{"formula": "clean Si(100)-p(2×2) with buckled dimers", "case": "Cl atom (bonded to Ta, and to Si of the surface; one of 2 alike) of intact adsorbed TaCl5, adsorption density 0.85 nm⁻²", "xc": "HSE06 ΔSCF on r2SCAN+rVV10 geometries", "remark": "its lab check passed, but had no case like this; partly dissociated, with a bond stretched by over 18%; at best metastable, as a reacted form is lower", "Cl 2p3/2 core-level binding energy (CLBE, from the surface's pre-adsorption vacuum level, aligned to one measured peak) [eV]": 204.48}
{"formula": "α-cristobalite SiO2(101) with 4.9 single silanols per nm²", "case": "Cl atom (in ClH2Si; bonded to Si; accepting an H bond from O) of the adsorbed product of the step O-SiMe3* + SiH2Cl2 → O-SiH2Cl* + SiMe3Cl (earlier: SiMe3(NMe2) binds at O-H and loses NMe2 as HNMe2), coverage 0.61 per nm²", "xc": "HSE06 ΔSCF on r2SCAN+rVV10 geometries", "remark": "its lab check passed, but had no case like this; the product may have lower forms", "Cl 2p3/2 core-level binding energy (CLBE, from the surface's pre-adsorption vacuum level, aligned to one measured peak) [eV]": 205.94}
{"formula": "bare Ru(0001)", "case": "Cl atom (bonded to Ta, and to Ru of the surface; one of 2 alike) of intact adsorbed TaCl5, coverage 0.99 per nm²", "xc": "PBEsol ΔSCF on r2SCAN+rVV10 geometries", "remark": "its lab check passed, but had no case like this", "chlorine 2p3/2 electron binding energy below the Fermi level after calibration against a single experimental peak [eV]": 199.08}